DFT (PBEsol) gives the (001) surface of Au2Pd3Sn2 [C2/m] (13.0 Å film) a γ_surf of 1.0 J/m².
r2SCAN meta-GGA gives a neutral Pd vacancy in KNaPdS2 [Cmc21] (50-atom cell, from the pure elements) an E_form of 3.1 eV.